DFT results

Calculations on an O atom (bonded to 3 In; 3.83 Å from the defect) at an O vacancy (charge +2; the missing O was bonded to 1 In, 1 Ga and 2 Zn; nearest metals Zn at 1.9 Å, Ga at 2.4 Å, Zn at 2.5 Å, In at 2.6 Å and Ga at 3.4 Å) in amorphous InGaZnO4 with HSE06 on r2SCAN geometries (remark: such values missed their lab check; a learned potential made the glass; includes a lasting rearrangement of the glass) yield a NQCC C_Q for ¹⁷O of 5.20 MHz.